First-principles data

We ran GGA-PBEsol on AlBN₂ in Pmc2₁ (uniaxially strained by +3% along [100]) and found that its lattice parameter a is 2.901 angstrom, its lattice parameter b is 4.990 angstrom, its c lattice constant is 4.533 angstrom, its crystallographic density D_x is 3.330 g cm⁻³, its mean nearest-neighbor separation is 1.666 angstrom and its shortest center-to-vertex distance in the Al coordination polyhedron is 1.854 angstrom.